Calculated properties

BaO$_{4}$Br$_{2}$ (No. 68) by BLYP+D3(BJ) -> B$_{0}$ 28 GPa
WNi2 (Immm) by HSE06 -> B$_{0}$ 279 GPa
Ba$_{2}$Ga (No. 140) by HSE06 -> B$_{0}$ 17 GPa
ordered PbS$_{0.2}$Se$_{0.4}$Te$_{0.4}$ (No. 160) by PET-MAD-S 1.6 (machine-learned potential) -> B$_{0}$ 45 GPa
ordered BeZnSe$_{1.5}$Te$_{0.5}$ (No. 160) by PBEsol -> B$_{0}$ 65 GPa
ordered Hf$_{1.75}$Zr$_{0.25}$O (No. 8) by PBEsol -> B$_{0}$ 181 GPa
Zr$_{2}$TiPdSi$_{4}$ (No. 6) by PET-OMat-S (machine-learned potential) -> B$_{0}$ 136 GPa
LiBaGaSb2 (I-4m2) by MACE-MPA-0 (machine-learned potential) -> B$_{0}$ 30 GPa